Formula  Case  Method  Remark  Shortest bond length O-Hf [Å]  Longest bond length O-Hf [Å]  Bond length O-Hf (to the adsorbate) [Å]
hydroxylated monoclinic HfO2(-111), with 2.3 terminal OH, 2.3 bridging OH and 2.3 H2O per nm²  surface O atom (bonded to 3 Hf, and to Hf of the adsorbate; 1.5 Å below the adsorbate-free surface's top heavy atom) beside reacted Hf(NMe2)4 (split into C6H19HfN3 (with H from the slab, on Hf and O) and C2H7N (with H from the slab, with no bond to the surface)), coverage 0.76 per nm²  r²SCAN+rVV10  other products may be lower  2.20  2.36  2.18